V6CoPd in Pm-3 | PBEsol | mean density of states in a window of roughly ±0.2 eV centred on EF 1.270 states/eV per atom | G_VRH 101.6 GPa | aggregate Young's modulus Y (VRH) 264.5 GPa | elastic modulus C11 403.8 GPa | elastic modulus C12 131.4 GPa | elastic modulus C44 83.38 GPa